{"formula": "hexagonal Cr7GdN16", "sg": "P-6m2", "xc": "r2SCANh", "formation energy per atom [eV/atom]": -0.09}
{"formula": "monoclinic HgAg2GeTeS3", "sg": "Cm", "xc": "G0W0 with spin-orbit coupling", "calculated band gap Eg [eV]": 0.83}
{"formula": "MgPt4Sn7", "sg": "I-42m", "xc": "PBEsol", "formation energy per atom [eV/atom]": -0.54}
{"formula": "monoclinic NbZrTe4", "sg": "P2/m", "xc": "r2SCAN+D4", "remark": "the magnetic order is undecided", "magnetic moment per atom [μB per atom]": 0.00}
{"formula": "NaTa7Nb2W4Se2", "sg": "P4/mmm", "xc": "r²SCAN", "crystal density [g/cc]": 13.90, "energy relative to competing phases [meV/atom]": 66, "cohesive energy per atom [eV/atom]": 6.95, "density of states at the Fermi level [per eV per atom]": 0.66}
{"formula": "BaNdCdPSe2", "sg": "Cmcm", "xc": "r²SCAN", "bulk modulus [GPa]": 44}
{"formula": "Y3AmGe3", "sg": "R3c", "xc": "r²SCAN", "bulk modulus [GPa]": 65}
{"formula": "Cu2MnN2", "sg": "R-3m", "case": "(10-14) surface", "xc": "r²SCAN", "E_vac − EF [eV]": 5.50}
{"formula": "MnRhTe", "sg": "F-43m", "xc": "r²SCAN", "max. atomic moment [Bohr magnetons]": 4.06, "volume magnetization μ0M [T]": 0.83, "unsigned degree of spin polarisation at EF [%]": 65, "energy of the lowest non-ferromagnetic order relative to the ferromagnetic state [meV per magnetic atom]": 21}
{"formula": "cubic Zn4Ag3F12", "sg": "Im-3", "xc": "r²SCAN", "bulk modulus [GPa]": 101}
{"formula": "Cd14GeSe16", "sg": "Cm", "xc": "r2SCAN+rVV10", "G [GPa]": 14, "elastic modulus (E) [GPa]": 38}
{"formula": "Ag15CuCd8Ge8Se32", "sg": "P-4", "xc": "HSEsol", "formation energy per atom [eV/atom]": -0.39}
{"formula": "monoclinic W3TaB4", "sg": "Cm", "xc": "r²SCAN", "magnetic moment per atom [μB per atom]": 0.00}
{"formula": "trigonal Os7Er12", "sg": "P-3", "xc": "r²SCAN", "remark": "4f moments left out", "magnetic moment per atom [μB per atom]": 0.00}
{"formula": "KB4N4", "sg": "R-3m", "xc": "r2SCAN+rVV10", "crystal density [g/cc]": 1.43, "energy relative to competing phases [meV/atom]": 54, "cohesive energy per atom [eV/atom]": 6.23, "density of states at the Fermi level [per eV per atom]": 0.10}
{"formula": "rhombohedral TaAlNi2O6", "sg": "R3", "xc": "r2SCAN+U", "G [GPa]": 95, "elastic modulus (E) [GPa]": 245}
{"formula": "orthorhombic HfI2Cl2", "sg": "Cmmm", "xc": "r2SCAN+rVV10", "V/N [Å³/atom]": 32.8}
{"formula": "monoclinic Ca3Mn2C5N10", "sg": "C2/m", "xc": "r2SCAN+rVV10", "remark": "or more", "electron effective mass in the heaviest direction [m_0]": 50}
{"formula": "hexagonal AuCaSb", "sg": "P6_3/mmc", "xc": "r²SCAN", "formation energy per atom [eV/atom]": -0.92}
{"formula": "rhombohedral boron monosulfide (BS)", "sg": "R3m", "xc": "HSE06+D3", "magnetic moment per atom [μB per atom]": 0.00}
{"formula": "cubic PtGeSe", "sg": "P2_13", "xc": "DD-r2SCANH with spin-orbit coupling", "minimum direct energy gap less the fundamental gap with the dielectric-dependent hybrid DD-r²SCANH [eV]": 0.47}
{"formula": "orthorhombic CaO3(100)", "sg": "Aea2", "xc": "r2SCAN+rVV10", "remark": "about 0.3 eV more on a face of like energy", "χ (semilocal DFT) [eV]": 2.05, "semilocal ionization energy [eV]": 5.01}
{"formula": "orthorhombic ZrBa2Se2S2", "sg": "Pnma", "xc": "HSE06", "calculated minimum direct energy gap [eV]": 2.99, "calculated band gap including spin-orbit coupling [eV]": 2.96}
{"formula": "monoclinic Zr5RbON5", "sg": "P2_1/m", "xc": "r²SCAN", "formation energy per atom [eV/atom]": -1.94}